Calculated properties

- TaNaOCl4, neutral vacant Na site in a sheet, 28-atom host supercell: HSEsol ionisation energy 8.6 eV
- scheelite-type MoSrO4, Rb at the Sr position, 1 of 4 replaced: BEEF-vdW net spin magnetic moment per cell 0.999 μB, largest atomic spin magnetic moment 0.113 μB
- CaRh2GaGe (space group I4mm), Cd substituting for Ga, 1 in 5: HSE06 energy of substitution 1.7 eV
- GaPtMg2O6 (space group No. 146), Ge at the Ga position, 1 of 4 replaced: HSE06 energy of substitution -1.2 eV
- Ta2Ca2O7 (110) (space group No. 12), thickness t = 5.4 Å: r2SCAN ionisation energy 7.1 eV
- PtReHf2 (space group No. 65): PET-OMat-S (machine-learned potential) bulk elastic modulus 189 GPa
- Ga2In5As3Sb4 (space group No. 8), Ge at the Ga position (next to 1 As and 3 Sb), 1 of 6 replaced: SCAN+rVV10 (remark: doubtful: it includes the strain energy of another functional's geometry) energy of substitution 0.8 eV
- In4Zn3AgBa2 (space group No. 21): HSE06 DOS within ~0.4 eV of E_F 0.465 states/eV per atom
- Cu3Ag7 (space group No. 123): r2SCAN+rVV10 (remark: doubtful: it includes the strain energy of another functional's geometry) formation energy per atom 0.0 eV per atom
- MnRu2As (space group Fm-3m), (110) surface, 8.4 Å film: r2SCAN work function 4.5 eV
- CuScSrTe3 (010) (space group No. 11), thickness t = 6.3 Å: MS1 ionisation energy 4.4 eV
- MnRb2Cl6 (space group No. 225), I at the Cl position, 1 of 24 replaced: PBEsol+DMFT largest screened d-shell local moment in the paramagnetic phase 3.340 μB, largest instantaneous d-shell magnetic moment 3.546 μB